Within DFT (r2SCAN), an In atom (bonded to 4 O; 2.87 Å from the defect) at interstitial H (charge -1; as H on metal; nearest metals Zn at 1.7 Å, In at 1.9 Å, Zn at 2.9 Å, In at 2.9 Å and In at 3.4 Å) in low-density non-crystalline InGaZnO₄ (mass density 5.53 g/cm³) (remark: not checked against measurements; a learned potential made the glass; usually not the lowest form at this charge; without the cell's charged background, about 0.2 eV higher per unit of positive charge; with the core hole its sign may differ) is found to have an initial-state contribution to the In 1s binding energy shift from the average over In atoms in the defect-free film of 0.14 eV and a change in the atom's initial-state In 1s binding energy on introducing the defect of -0.03 eV.